{"compound": "triclinic C16H38I2N4O2", "space_group": "P-1", "method": "r2SCAN+rVV10", "formation energy [eV per atom]": -0.3}
{"compound": "Zn3MnF8", "space_group": "Cm", "method": "r2SCAN+U shifted to the HSE06 gap", "RI (long-wavelength limit)": 1.46, "optical permittivity ε_opt": 2.12, "RI at 589 nm": 1.47, "Δn(λ → ∞)": 0.011, "optical anisotropy Δn (589 nm)": 0.011, "Abbe coefficient": 69}